DFT results

Task: estimate the DFT-LDA result for NiRu (space group No. 166) (+0.8% equibiaxial strain in (0001)).
Answer: D(E) averaged from about 0.2 eV below to about 0.2 eV above EF 1.270 states/eV per atom, Fermi-surface average of vF 3.877 10⁵ m/s and elastic strain energy 2.758 meV/atom

Q: What does r2SCAN meta-GGA give for Ti2AlN (space group P63/mmc) (+1% biaxial strain in the (10-10) plane, other dimensions held)?
A: The D(E) averaged from about 0.2 eV below to about 0.2 eV above EF is 0.459 states/eV per atom.

Task: estimate the DFT (PBE) result for Tl2Li4CTe (space group No. 166).
Answer: D(E) averaged from about 0.2 eV below to about 0.2 eV above EF 0.338 states/eV per atom

Task: estimate the DFT-LDA result for LiPt4Au2Cd (space group Pmmm) (+2.4% biaxial strain in the (001) plane).
Answer: D(E) averaged from about 0.2 eV below to about 0.2 eV above EF 0.517 states/eV per atom and mean in-plane stress σ∥ (positive = tensile) 4.149 GPa

Task: estimate the RPBE result for Al2Mo (space group No. 65).
Answer: D(E) averaged from about 0.2 eV below to about 0.2 eV above EF 0.746 states/eV per atom

Task: estimate the DFT (PBEsol) result for HfNbTiN3 (space group Imm2) (on the lattice of HfZrTiN3).
Answer: D(E) averaged from about 0.2 eV below to about 0.2 eV above EF 0.383 states/eV per atom

Q: What does DFT (PBE) give for MnFePtNi (space group Pmmm)?
A: The D(E) averaged from about 0.2 eV below to about 0.2 eV above EF is 1.088 states/eV per atom, the spin polarisation in the vicinity of the Fermi level is -42.23 % and the largest atomic spin magnetic moment is 3.339 Bohr magnetons.

Q: What does DFT (PBE) give for VNbC2 (space group No. 166)?
A: The D(E) averaged from about 0.2 eV below to about 0.2 eV above EF is 0.450 states/eV per atom and the Fermi-surface average of vF is 4.654 10⁵ m/s.